Calculated properties

The (11-21) surface of Pt3B [P6322] was studied in r²SCAN, where its surface energy equals 1.54 J/m2.
Within r²SCAN, the (010) surface of Ca3Ni2Ge3 [Cmcm] (no spin) is found to have a surface energy of 0.62 J/m2.
Within r2SCAN+rVV10, orthorhombic TiV2Mo (0 1 1) [Immm, orthorhombic] is found to have a surface energy of 2.75 J/m2.
Within r²SCAN, triclinic Pr3Re2O9 (1 1 3) [P-1, triclinic] is found to have a surface energy of 1.00 J/m2.
Within r2SCAN+rVV10, tetragonal RuNbO4 (1 1 0) [I4_1md, tetragonal] is found to have a surface energy of 1.65 J/m2.
The (110) surface of ZnIn2GeN4 [Pmn21] was studied in r2SCAN+rVV10, where its surface energy equals 1.63 J/m2.
Within r²SCAN, the (117) surface of Fe4Ni [Fmmm] is found to have a surface energy of 2.51 J/m2.
tetragonal ZrMo2Al4 (1 1 0) [I4/mmm, tetragonal] was studied in r²SCAN, where its surface energy equals 2.02 J/m2.
orthorhombic ZrAgBe (0 1 0) [Cmcm, orthorhombic] was studied in r²SCAN, where its surface energy equals 1.52 J/m2.
Within r2SCAN+rVV10, monoclinic AsTeSe4 (1 1 0) [C2/m, monoclinic] is found to have a surface energy of 0.25 J/m2.
Within r²SCAN, orthorhombic Zr2SnO5 (0 1 0) [Pmmn, orthorhombic] is found to have a surface energy of 0.36 J/m2.
Within r²SCAN, orthorhombic ZrNb2Tc (1 0 5) [Immm, orthorhombic] is found to have a surface energy of 2.50 J/m2.